Computed values

Formula & Symmetry & Theory & Interband contribution to ε$_2$ at 0.5 eV & Interband contribution to ε$_2$ at 0.75 eV & Interband contribution to ε$_2$ at 1 eV & Interband contribution to ε$_2$ at 1.25 eV & Interband contribution to ε$_2$ at 1.5 eV & Interband contribution to ε$_2$ at 2 eV \\
\hline
cubic yttrium zirconium oxide (Y$_3$ZrO) & Pm-3m, cubic & r2SCAN & 38 & 32 & 30 & 28 & 21 & 16 \\